Within r2SCAN+rVV10, F/Cu(110) with 22.3 F atoms nm⁻² adsorbed on the originally clean surface (0.72 nm² slab cell) (remark: a rebuilt layer, which a real surface needn't reach; from a provisional projection) is found to have a mean ICOHP for F-Cu pairs where the added F binds to 3 Cu of -1.11 eV and an average F–Cu ICOBI of added F atoms coordinated to 3 Cu of 0.12.